DFT results

| Compound | Case | Theory | Remark | Result |
|---|---|---|---|---|
| polar o-HfO2 with 6.25% of the cations replaced by Mg and 3.12% of the O sites left vacant as compensation | (111) thin film, in-plane biaxial strain +2%, one Hf30Mg2O62 quasirandom supercell, homogeneous ferroelectric switching along the polar/spacer layer-exchange path | r2SCAN+rVV10 | not checked against measurements; another path to the same state is lower | polarization reversal barrier 82.7 meV per formula unit |
| Ce-doped polar orthorhombic ZrO2 (Pca2₁) with Ce on 6.25% of cation sites | (001) thin film, in-plane biaxial strain +2%, one Zr30Ce2O64 quasirandom supercell, homogeneous ferroelectric switching along the polar/spacer layer-exchange path | HSE06 on r2SCAN+rVV10 geometries | not checked against measurements; the band's highest image may be no saddle | polarization reversal barrier 32.1 meV per formula unit |
| wurtzite GaN alloyed with Ca and Hf at 16.7% and 16.7% of the cation sites, respectively | (0001) film, -2% biaxial strain, Ga32Ca8Hf8N48 SQS cell, homogeneous polarization switching via the h-BN-like structure | r2SCAN+rVV10 | not checked against measurements | polarization reversal barrier 418.0 meV per formula unit; ΔE(reversed − initial), same dopant site occupancy -2.8 meV per formula unit; half of the polarisation reversal 2P_s along the c-axis 124.3 μC/cm2 |
| wurtzite AlN alloyed with Mg and Ti at 16.7% and 16.7% of the cation sites, respectively | (0001) film, -2% biaxial strain, Al32Mg8Ti8N48 SQS cell, homogeneous polarization switching via the h-BN-like structure | r²SCAN | not checked against measurements | polarization reversal barrier 415.7 meV per formula unit; ΔE(reversed − initial), same dopant site occupancy -0.8 meV per formula unit; half of the polarisation reversal 2P_s along the c-axis 134.8 μC/cm2 |